Calculated properties

Formula & Symmetry & Method & Remark & Result \\
\hline
rhombohedral Ta2NiAl3 & R-3m, no. 166 & EAM (force field) & doubtful: it relaxed to a cell whose proportions differ from the given one's by over 8% & shear modulus (Hill average) 36.23 GPa; Young's modulus (Hill average) 98.99 GPa; elastic constant C11 168.0 GPa; elastic constant C12 97.12 GPa; elastic constant C13 97.25 GPa; elastic constant C33 194.1 GPa \\
orthorhombic AuPdAgIn & Pmmm, no. 47 & MACE-MPA-0 (machine-learned potential) & - & shear modulus (Hill average) 28.59 GPa; Young's modulus (Hill average) 78.72 GPa; Poisson's ratio (Hill average) 0.377; longitudinal speed of sound in a polycrystal 3.447 km/s; transverse speed of sound in a polycrystal 1.532 km/s; elastic Debye temperature 196.7 K \\
orthorhombic B2NP & Pmn21, no. 31 & PET-OMat-S (machine-learned potential) & - & shear modulus (Hill average) 191.9 GPa; Young's modulus (Hill average) 447.8 GPa; Poisson's ratio (Hill average) 0.166; Vickers hardness (empirical estimate) 28.98 GPa; longitudinal speed of sound in a polycrystal 12.26 km/s; transverse speed of sound in a polycrystal 7.756 km/s \\
orthorhombic Ba2CaF6 & Immm, no. 71 & SevenNet-0 (machine-learned potential) & - & shear modulus (Hill average) 11.85 GPa; Young's modulus (Hill average) 33.14 GPa; Poisson's ratio (Hill average) 0.399; longitudinal speed of sound in a polycrystal 4.043 km/s; transverse speed of sound in a polycrystal 1.659 km/s; elastic Debye temperature 211.8 K \\
trigonal Ba3Ga3Ge2SbO14 & P321, no. 150 & MACE-MPA-0 (machine-learned potential) & - & shear modulus (Hill average) 40.70 GPa; Young's modulus (Hill average) 105.8 GPa; elastic constant C11 129.1 GPa; elastic constant C12 59.38 GPa; elastic constant C13 64.67 GPa; elastic constant C33 158.8 GPa \\
tetragonal V7Pt & I4/mmm, no. 139 & MACE-MPA-0 (machine-learned potential) & - & shear modulus (Hill average) 62.54 GPa; Young's modulus (Hill average) 170.8 GPa; elastic constant C11 290.7 GPa; elastic constant C12 181.2 GPa; elastic constant C13 168.8 GPa; elastic constant C33 292.6 GPa \\
CaCd3O4 & Pmmm & MACE-MPA-0 (machine-learned potential) & - & shear modulus (Hill average) 46.14 GPa; Young's modulus (Hill average) 121.7 GPa; Poisson's ratio (Hill average) 0.319; longitudinal speed of sound in a polycrystal 5.100 km/s; transverse speed of sound in a polycrystal 2.627 km/s; elastic Debye temperature 366.0 K \\
Zr4FePd & P4/mmm & SevenNet-l3i5 (machine-learned potential) & - & shear modulus (Hill average) 23.23 GPa; Young's modulus (Hill average) 65.66 GPa; elastic constant C11 176.7 GPa; elastic constant C12 117.9 GPa; elastic constant C13 106.0 GPa; elastic constant C33 138.6 GPa \\
monoclinic Ga2Al2Te5Se & Cm, no. 8 & MACE-MPA-0+D3(BJ) (machine-learned potential) & - & shear modulus (Hill average) 16.53 GPa; Young's modulus (Hill average) 42.42 GPa; highest zone-centre vibration of the computed cell 262.6 cm⁻¹; energy of mixing from GaAlSe3 and GaAlTe3 in the Cmc21 structure 8.997 meV/atom; Poisson's ratio (Hill average) 0.283 \\
triclinic Bi2SnSe5 & P1, no. 1 & r2SCAN+D3(BJ) & - & shear modulus (Hill average) 5.59 GPa; Young's modulus (Hill average) 14.82 GPa; Poisson's ratio (Hill average) 0.325 \\
CuAu-ordered CuInS2 & P-4m2, no. 115 & WC & - & shear modulus (Hill average) 25.97 GPa; Young's modulus (Hill average) 69.79 GPa; energy relative to the I-42d structure 1.87 meV/atom; Poisson's ratio (Hill average) 0.343; longitudinal speed of sound in a polycrystal 4.779 km/s; transverse speed of sound in a polycrystal 2.334 km/s \\
orthorhombic HfZrNi4B4 & Cmmm, no. 65 & MACE-MPA-0 (machine-learned potential) & - & shear modulus (Hill average) 131.8 GPa; Young's modulus (Hill average) 326.3 GPa; highest zone-centre vibration of the computed cell 509.2 cm⁻¹; energy of mixing from HfNi2B2 and ZrNi2B2 in the I4/mmm structure 0.206 meV/atom; Poisson's ratio (Hill average) 0.238; longitudinal speed of sound in a polycrystal 6.610 km/s \\
K4Pt2S2TeSe & Cm & DFT (r2SCAN) & - & shear modulus (Hill average) 16.04 GPa; Young's modulus (Hill average) 41.45 GPa; Poisson's ratio (Hill average) 0.292; longitudinal speed of sound in a polycrystal 3.302 km/s; transverse speed of sound in a polycrystal 1.788 km/s \\
rhombohedral Ca2AuP & R3m, no. 160 & DFT (PBEsol) & - & shear modulus (Hill average) 18.93 GPa; Young's modulus (Hill average) 49.40 GPa; elastic constant C11 70.16 GPa; elastic constant C12 32.30 GPa; elastic constant C13 28.92 GPa \\
trigonal LaInSiGe & P3m1, no. 156 & MACE-MPA-0 (machine-learned potential) & - & shear modulus (Hill average) 21.61 GPa; Young's modulus (Hill average) 58.10 GPa; highest zone-centre vibration of the computed cell 278.7 cm⁻¹; energy of mixing from LaInSi2 and LaInGe2 in the P-3m1 structure 10.01 meV/atom; Poisson's ratio (Hill average) 0.344; longitudinal speed of sound in a polycrystal 3.891 km/s \\
LaMg2Ag4 & I4/mmm & PET-OMAD-S (machine-learned potential) & - & shear modulus (Hill average) 21.11 GPa; Young's modulus (Hill average) 57.02 GPa; elastic constant C11 99.75 GPa; elastic constant C12 63.92 GPa; elastic constant C13 32.09 GPa; elastic constant C33 116.7 GPa \\
rhombohedral RbBiSeTe & R3m, no. 160 & PET-MAD-S 1.6 (machine-learned potential) & - & shear modulus (Hill average) 15.79 GPa; Young's modulus (Hill average) 40.14 GPa; elastic constant C11 50.72 GPa; elastic constant C12 15.61 GPa; elastic constant C13 20.47 GPa; elastic constant C33 48.35 GPa \\
orthorhombic Hg3Zn2Se5 & Imm2, no. 44 & DFT (PBEsol) & - & shear modulus (Hill average) 18.86 GPa; Young's modulus (Hill average) 50.88 GPa; Poisson's ratio (Hill average) 0.349; longitudinal speed of sound in a polycrystal 3.361 km/s; transverse speed of sound in a polycrystal 1.619 km/s; elastic Debye temperature 182.9 K \\
cubic NbMn4Mg & F-43m, no. 216 & MACE-MPA-0 (machine-learned potential) & - & shear modulus (Hill average) 58.29 GPa; Young's modulus (Hill average) 154.4 GPa; elastic constant C11 212.4 GPa; elastic constant C12 113.3 GPa; elastic constant C44 64.97 GPa; Poisson's ratio (Hill average) 0.324 \\
orthorhombic ScZrNi2 & Amm2, no. 38 & SevenNet-l3i5 (machine-learned potential) & - & shear modulus (Hill average) 22.20 GPa; Young's modulus (Hill average) 62.57 GPa; Poisson's ratio (Hill average) 0.409; longitudinal speed of sound in a polycrystal 4.804 km/s; transverse speed of sound in a polycrystal 1.884 km/s; elastic Debye temperature 248.1 K \\
rhombohedral Ga2In3N5 & R3m, no. 160 & MACE-MPA-0 (machine-learned potential) & - & shear modulus (Hill average) 54.49 GPa; Young's modulus (Hill average) 142.0 GPa; elastic constant C11 203.1 GPa; elastic constant C12 78.20 GPa; elastic constant C13 69.79 GPa; elastic constant C33 243.7 GPa \\
Rb2PdF3I & Amm2 & PET-MAD-S 1.6+D3(BJ) (machine-learned potential) & - & shear modulus (Hill average) 12.25 GPa; Young's modulus (Hill average) 31.91 GPa; Poisson's ratio (Hill average) 0.303; longitudinal speed of sound in a polycrystal 3.004 km/s; transverse speed of sound in a polycrystal 1.597 km/s; elastic Debye temperature 187.4 K \\
cubic Mg3NBi & Pm-3m, no. 221 & PET-OMAD-S (machine-learned potential) & - & shear modulus (Hill average) 52.36 GPa; Young's modulus (Hill average) 127.7 GPa; elastic constant C11 125.5 GPa; elastic constant C12 50.91 GPa; elastic constant C44 65.76 GPa; highest zone-centre vibration of the computed cell 417.0 cm⁻¹ \\
rhombohedral In6AlAs6Sb & R3m, no. 160 & DFT (PBEsol) & - & shear modulus (Hill average) 25.95 GPa; Young's modulus (Hill average) 67.25 GPa; elastic constant C11 93.54 GPa; elastic constant C12 38.18 GPa; elastic constant C13 31.89 GPa; elastic constant C33 103.0 GPa \\